Simulation summary

Calculations on Te on Sb's site at the Sb core of the 30° Shockley partial in AlSb (F-43m) (Burgers vector 1/6⟨112⟩, line along ⟨110⟩, glide plane (111), core structure: glide set, with its core atoms paired along the line, one defect per 17.5 Å of line) with HSE06 on r2SCAN geometries (remark: the same calculation in r2SCAN missed its lab check in Si; the core shifts or is rebuilt, so it depends on the defects' spacing; includes the potential of a charged line, which depends on the cell) yield an Eb to the dislocation (Eb > 0 attractive), EF − E_VBM = 0.14 eV of -0.04 eV and an Eb to the dislocation (Eb > 0 attractive), EF − E_VBM = 1.01 eV of 1.07 eV.
Calculations on interstitial Si at the C core of the 90° Shockley partial in SiC (F-43m) (Burgers vector 1/6⟨112⟩, line along ⟨110⟩, glide plane (111), core structure: glide set, with the double-period reconstruction, one defect per 12.3 Å of line) with r2SCAN meta-GGA (remark: this method missed its lab check in Si; an electronic state is unsure) yield an Eb to the dislocation (Eb > 0 attractive), EF − E_VBM = 0.52 eV of 4.74 eV and an Eb to the dislocation (Eb > 0 attractive), EF − E_VBM = 1.72 eV of 6.43 eV.
Calculations on O on As's site at the Ga core of the Frank partial of vacancy type in gallium arsenide (F-43m, no. 216) ((111) stacking fault bounded by a 1/3⟨111⟩ partial running along ⟨110⟩, minimum-energy core found, linear defect density 1 per 16.0 Å) with HSE06 on r2SCAN geometries (remark: the same calculation in r2SCAN missed its lab check in Si; includes the potential of a charged line, which depends on the cell) yield an Eb to the dislocation (Eb > 0 attractive), EF − E_VBM = 0.1 eV of 0.95 eV and an Eb to the dislocation (Eb > 0 attractive), EF − E_VBM = 1.22 eV of 1.50 eV.
Calculations on interstitial Li at the 90° Shockley partial in Si (Fd-3m) (Burgers vector 1/6⟨112⟩, line along ⟨110⟩, glide plane (111), core structure: glide set, with the double-period reconstruction, one defect per 15.4 Å of line) with HSE06 on r2SCAN geometries (remark: the same calculation in r2SCAN missed its lab check) yield an Eb to the dislocation (Eb > 0 attractive), EF − E_VBM = 0.09 eV of 0.30 eV and an Eb to the dislocation (Eb > 0 attractive), EF − E_VBM = 0.97 eV of 0.30 eV.